Q: What does r2SCAN shifted to the HSE06 gap give for SbAsO4 (space group C2/c)?
A: The refractive index along the b axis at 589 nm is 2.02, the refractive index n at 34° from [100] (λ = 589 nm) is 2.10 and the n at 589 nm along the indicatrix axis 20° from the crystallographic c axis is 2.22.

Task: estimate the r2SCAN+rVV10 shifted to the HSE06 gap result for trigonal RbPbLaBr<sub>6</sub> (space group P-31c, no. 163).
Answer: n<sub>⊥c</sub> (λ = 589 nm) 1.87 and n<sub>c</sub>(589 nm) 1.83

Task: estimate the r2SCAN+rVV10 shifted to the HSE06 gap result for monoclinic C<sub>12</sub>H<sub>18</sub>Br<sub>2</sub> (space group P2<sub>1</sub>/c, no. 14).
Answer: refractive index along the b axis at 589 nm 1.67, refractive index n at 16° from [100] (λ = 589 nm) 1.68 and n at 589 nm along the indicatrix axis 40° from the crystallographic c axis 1.80

Task: estimate the r2SCAN shifted to the HSE06 gap result for hexagonal Ce<sub>2</sub>O<sub>2</sub>(CN<sub>2</sub>) (space group P6<sub>3</sub>/mmc, no. 194).
Answer: n<sub>⊥c</sub> (λ = 589 nm) 1.93 and n<sub>c</sub>(589 nm) 2.16